Computed values

Zr2TiIr2In3 in Amm2; PET-OMat-S (machine-learned potential); volume: 19.6 Å³ per atom
FeRu<sub>2</sub>In in R-3m, #166; HSE06; volume: 14.8 Å³ per atom
In5P4Sb in Imm2, -1.2% biaxial strain in the (100) plane; HSE06; theoretical smallest direct gap: 0.821 eV
TaMoN<sub>2</sub> in P-6, #174; PET-OMat-S (machine-learned potential); elastic constant C44: 136.5 GPa; Poisson's ratio (Hill average): 0.331; longitudinal speed of sound in a polycrystal: 6.554 km/s; transverse speed of sound in a polycrystal: 3.293 km/s; elastic Debye temperature: 491.9 K
SrPtTeO<sub>6</sub> in P312, #149, -4.5% isotropic strain within the (0001) plane; r2SCANh+SOC; theoretical smallest direct gap: 4.095 eV
Rh<sub>3</sub>Al in Pm-3m, #221, lattice fixed to that of Rh<sub>3</sub>Ga; HSEsol+SOC; density of states within about 0.2 eV of the Fermi level: 0.544 states/eV per atom; mean Fermi velocity: 4.826 10⁵ m/s
BaPt<sub>2</sub>As in I-42d, #122, uniaxially strained by -2% along [110]; r2SCAN; volume: 27.5 Å³ per atom
In3Ga2AlN6 in P3m1; PBEsol; shear modulus (Hill average): 70.42 GPa; Young's modulus (Hill average): 183.8 GPa; elastic constant C11: 253.5 GPa; elastic constant C12: 107.5 GPa; elastic constant C13: 97.42 GPa